| crystal | case | theory | remark | defect formation energy at the boundary minus that of the same defect in bulk TiSi<sub>2</sub> [eV] |
|---|---|---|---|---|
| diffusion of the pair of substitutional Sn and a vacancy on Si sites along the (011) twin boundary in C54 TiSi2 | cell setting with a < b < c | RPBE | not checked against measurements | -1.03 |